Computed values

Measurements on Sr2FeMoO6 (I4/m) find a saturation moment per atom of 0.326 μB (tetragonal double perovskite, polycrystal, 5 K, magnetisation curve).
Q: What does r2SCAN give for Sr2FeMoO6 (I4/m)?
A: The magnetization M is 0.40 Bohr magnetons per atom.

Q: What does MS-B86bl give for the (001) surface of UGeO4 (I41/a, tetragonal) (11.0 Å film)?
A: The magnetization M is 0.33 Bohr magnetons per atom.

Task: estimate the PBEsol result for the (11-20) surface of MoRu2Co (P-6m2) (5.4 Å film).
Answer: magnetization M 0.45 Bohr magnetons per atom

Task: estimate the PBEsol result for TmMnO3 (Pnma).
Answer: magnetization M 1.00 Bohr magnetons per atom